| Formula | Functional | Remark | Singlet energy relative to the triplet [kJ/mol] |
|---|---|---|---|
| gaseous Ni(HCOO)Cl | ωB97M-V//ωB97X-D3(BJ) | the singlet is spin-contaminated, so the true gap may be twice this | 45.4 |